DFT-PBE gives an ultrathin sheet of Ga6 S5 Se1 (remark: doubtful) an EA of 3.7 eV.

HSE06@PBE gives an ultrathin sheet of Ga1 S1 Se1 Tl1 (remark: doubtful) an EA of 4.7 eV.

DFT-PBEsol predicts that Ba1 O2 Zn1 (10-10) (#152) (17.0 Å thin film) has an EA of 2.2 eV.

In experiments on SnSe2 (P-3m1), the electron affinity is 5.18 eV (n-type). DFT (LDA) predicts that an ultrathin sheet of 1T-SnSe2 (#164) (2-layer) has an EA of 5.6 eV.

vdW-DF-cx gives a film, in (11-20) orientation, of C2 Hf1 Si1 (~10 Å thick, indexed on the ordered crystal's axes, outermost Hf replaced by Ti) an EA of 3.3 eV.

rSCAN predicts that Hg1 Se1 Te1 Zn1 (11-20) (#156) (4.3 Å thin film) has an EA of 3.6 eV.

DFT (LDA) predicts that Ge1 Se2 Sn1 (110) (#36) (12.5 Å thin film) has an EA of 4.1 eV.

LDA+SOC gives a sheet of 3R-MoSe2 (R3m) (3 layers) (remark: doubtful) an EA of 4.3 eV.